{"formula": "rock-salt LaSb", "sg": "Fm-3m", "case": "Ba substituting for La, 1 in 16", "xc": "PBEsol", "energy of substitution [eV]": 1.21}
{"formula": "copper chromium bromide (CuCrBr4)", "sg": "P2/m", "case": "Se_Br (next to 1 Cr and 2 Cu), 1 in 16", "xc": "rVV10", "energy of substitution [eV]": 0.95}
{"formula": "C16 Zr2Ni", "sg": "I4/mcm", "case": "Ti_Zr, 1 in 16", "xc": "MACE-MPA-0 (machine-learned potential)", "energy of substitution [eV]": 0.28}
{"formula": "AuBe5-type ZrNi5", "case": "Y_Zr, 1 in 4", "xc": "SevenNet-l3i5 (machine-learned potential)", "energy of substitution [eV]": 0.43}
{"formula": "GeSi9", "sg": "R3m", "case": "P_Si (site 4 of 9), 1 in 36", "xc": "PET-OMat-S (machine-learned potential)", "energy of substitution [eV]": 0.15}
{"formula": "Cu2GaAlO4", "sg": "P-3m1", "case": "Zn substituting for Al, under -1.2% of biaxial strain in the (0001) plane, 1 in 4", "xc": "MACE-MPA-0 (machine-learned potential)", "energy of substitution [eV]": 4.91}
{"formula": "TaNbCo6", "sg": "P4/mmm", "case": "Hf substituting for Ta, 1 in 4", "xc": "MACE-MPA-0 (machine-learned potential)", "energy of substitution [eV]": 0.05}
{"formula": "MgCu2-type ScFe2", "case": "Mg_Sc, 1 in 8", "xc": "SevenNet-l3i5 (machine-learned potential)", "energy of substitution [eV]": 0.75}
{"formula": "manganese aluminum oxide (MnAlO3)", "sg": "P-1", "case": "N_O (site 2 of 3), 1 in 18", "xc": "r²SCAN+rVV10", "remark": "doubtful: it includes the strain energy of another functional's geometry", "energy of substitution [eV]": 4.02}
{"formula": "In5AlAs6", "sg": "P1", "case": "Mg substituting for In (site 2 of 5), 1 in 20", "xc": "r2SCAN", "remark": "doubtful", "energy of substitution [eV]": 0.08}
{"formula": "Sn2CGe", "sg": "Cm", "case": "Al_Sn (next to 1 C), 1 in 18", "xc": "RPBE", "remark": "doubtful: it includes the strain energy of another functional's geometry", "energy of substitution [eV]": -0.82}
{"formula": "Rh3Pb2S2", "sg": "R-3m", "case": "Cl substituting for S, 1 in 8", "xc": "PBEsol", "energy of substitution [eV]": 0.53}
{"formula": "strontium palladium oxide (Sr2PdO3)", "sg": "Immm", "case": "F_O (next to 1 Pd), 1 in 15", "xc": "LDA", "remark": "doubtful: it includes the strain energy of another functional's geometry", "energy of substitution [eV]": -1.07}
{"formula": "Ti-Ta-Al compound TiTaAl2", "sg": "Cmmm", "case": "Mo_Ta, 1 in 9", "xc": "PBEsol", "energy of substitution [eV]": 0.13}
{"formula": "scandium gallium aluminum nitride (ScGaAl2N4)", "sg": "Pm", "case": "C_N (next to 3 Al and 1 Sc), under +3% of biaxial strain in the (010) plane ({11-20} on the underlying hexagonal axes), 1 in 16", "xc": "MACE-MPA-0 (machine-learned potential)", "energy of substitution [eV]": 3.05}
{"formula": "titanium tantalum carbide (TiTaC2)", "sg": "R-3m", "case": "P_C, 1 in 14", "xc": "SCAN", "remark": "doubtful: it includes the strain energy of another functional's geometry", "energy of substitution [eV]": 1.62}
{"formula": "V2Si3C5", "sg": "P3m1", "case": "Ga substituting for Si (site 2 of 3), 1 in 12", "xc": "r2SCAN", "remark": "doubtful: it includes the strain energy of another functional's geometry", "energy of substitution [eV]": 1.51}
{"formula": "Ge3Si3N8", "sg": "Pm", "case": "In_Si (site 2 of 3), 1 in 6", "xc": "PBEsol", "energy of substitution [eV]": 5.41}
{"formula": "SiGe5N8", "sg": "Pm", "case": "Al substituting for Ge (site 3 of 5), 1 in 10", "xc": "AM05", "remark": "doubtful: it includes the strain energy of another functional's geometry", "energy of substitution [eV]": -0.87}
{"formula": "hafnium zirconium titanium oxide (Hf2ZrTiO8)", "sg": "Pm", "case": "N_O (site 1 of 8), 1 in 16", "xc": "PBE", "energy of substitution [eV]": 5.59}
{"formula": "Al4Se3S", "sg": "P3m1", "case": "Zn_Al (site 4 of 4), 1 in 16", "xc": "PBE+D3(BJ)", "energy of substitution [eV]": 1.11}
{"formula": "rubidium chromium chloride (Rb3Cr2Cl9)", "sg": "P63/mmc", "case": "Re_Cr, 1 in 4", "xc": "r2SCAN", "energy of substitution [eV]": 3.61}
{"formula": "scandium indium gallium nitride (ScIn4GaN6)", "sg": "P3m1", "case": "Sn_In (site 2 of 4), 1 in 12", "xc": "LDA", "energy of substitution [eV]": 0.27}
{"formula": "GeBi2Te4", "sg": "R-3m", "case": "Br substituting for Te (3-fold site), 1 in 16", "xc": "rev-vdW-DF2", "energy of substitution [eV]": -0.32}
{"formula": "SiC4", "sg": "R3m", "case": "N_C (site 8 of 8), 1 in 32", "xc": "PBE", "energy of substitution [eV]": -0.73}
{"formula": "diamond cubic Si", "sg": "Fd-3m", "case": "P_Si, 1 in 32", "xc": "LDA", "remark": "doubtful: it includes the strain energy of another functional's geometry", "energy of substitution [eV]": 0.12}
{"formula": "molybdenum silicide (Mo3Si)", "sg": "Fm-3m", "case": "In_Si, 1 in 8", "xc": "MS2", "remark": "doubtful: it includes the strain energy of another functional's geometry", "energy of substitution [eV]": 1.72}
{"formula": "lanthanum antimonide (La2Sb)", "sg": "I4/mmm", "case": "Pb_Sb, 1 in 10", "xc": "PET-OMAD-S (machine-learned potential)", "energy of substitution [eV]": 1.19}
{"formula": "SnSi7", "sg": "P3m1", "case": "In substituting for Si (site 1 of 7), 1 in 28", "xc": "WC", "remark": "doubtful: it includes the strain energy of another functional's geometry", "energy of substitution [eV]": 0.92}
{"formula": "Sn2SSe3", "sg": "P3m1", "case": "P substituting for S, 1 in 4", "xc": "PBE+D3(BJ)", "remark": "doubtful", "energy of substitution [eV]": 1.69}
{"formula": "GeSb2Se2Te2", "sg": "R3m", "case": "Bi substituting for Ge, 1 in 4", "xc": "rev-vdW-DF2", "energy of substitution [eV]": 0.01}
{"formula": "aluminum gallium arsenide (AlGaAs2)", "sg": "P4/mmm", "case": "Zn_Al, 1 in 8", "xc": "PBE", "energy of substitution [eV]": 0.54}